Computed values

r2SCAN+rVV10 gives wurtzite AlN with Mg on 25% of the cation sites and Hf on 25% of the cation sites, with the dopants filling adjacent basal planes in turn (stress-free, Al24Mg12Hf12N48 cell) a longitudinal sound speed along c at open circuit of 7.04 km/s.
r2SCAN+rVV10//rev-vdW-DF2 gives the elementary step SiHCl3* → SiHCl2* + Cl* on the Si termination of TaSi2(10-12) at 6.5 nm⁻² I precoverage (slab cell with a surface area of 1.53 nm²) (remark: the same calculation in rev-vdW-DF2 missed its lab check on clean surfaces' barriers; the surface itself rearranges; the layer rearranges into a higher form than its reference, and a lower one may exist; the search may have missed a lower arrangement of the layer; it binds differently on the clean surface) an energy of the transition state less that on the clean surface, both relative to the gas of 2.64 eV.
PBEsol predicts that rs-AlN with 8.33 cation% In and 8.33 cation% La (fully relaxed, single Al40In4La4N48 SQS) (remark: not checked against measurements) has a lattice constant a of 4.262 Å.
r2SCAN ΔSCF on r2SCAN+rVV10 geometries gives a Mo atom (bonded to 6 F, and to O of the surface) of intact adsorbed MoF6 on β-phase Ga2O3 (010) facet with a hydroxyl layer of 5.8 terminally bound and 5.8 bridge-bonded OH per nm² (at a coverage of 0.73/nm²) (remark: its lab check passed, but had no case like this; its calibration, in a metal, may not carry over; at best metastable, as a reacted form is lower; a bond of the surface opens; less sure, as electrons probably drifted into a level that the hole pulls down; functionals disagree widely; less sure for a transition metal in a compound) a core-level Mo 3d5/2 binding energy (from the vacuum level of the adsorbate-free surface, calibrated to one measured line) of 239.97 eV.
PBE0-D3(BJ)/SMD//B3LYP-D4 predicts that OH⁻-mediated Si–Ge bond breaking with N(CH3)4⁺ participation in the SiGe model compound Si(GeH3)3-GeH3 in water (1 M pre-complexed etchant, +3 explicit H2O, associative route) (remark: this method missed its lab check; no saddle was found, so a constrained structure stands in for it) has a Gibbs energy of the second transition state relative to the separated reactants (Si-Ge breaks, 25 °C) of 57.1 kJ/mol.
rev-vdW-DF2 gives the band of the antisymmetric N-C stretch of CH3 bonded to N (one mode per cell) at the reacting site after the step SiMe3(NMe2) → SiMe3* + NMe2* on pristine MgO(100) (1.4 nm² per periodic cell) (remark: not checked against measurements; the product may have lower forms) an infrared intensity (per cell, field normal to the surface) of 0.0 km/mol.
HSE06 on r2SCAN geometries gives S-doped AlP (F-43m, 6.25% of P sites substituted, 1.5×10²¹ cm⁻³) (periodically doped with neutral impurities, r2SCAN cell parameters from before doping, excluding SOC) (remark: this method missed its lab check) a Fermi level above the valence band edge of 2.819 eV, an optical effective mass of the electrons of 0.433 m_e and a unscreened plasma energy of 2.20 eV.
DD-r2SCAN + one-dimensional multiphonon theory with HSE06 coupling predicts that the (V_O–H_i) defect complex in m-hafnium oxide (O site type: 3 × Hf at mean 2.08 Å, spin polarization 1 μB at q = 0 and 0 μB at q = -1, metastable minimum used for q = -1) (remark: one charge is never the lowest (negative U); one vibration describes it poorly; other routes probably dominate; such values missed their lab check badly, and real capture can be far faster) has a direct multiphonon capture cross-section at 300 K (electron capture at charge 0) of 5e-16 cm².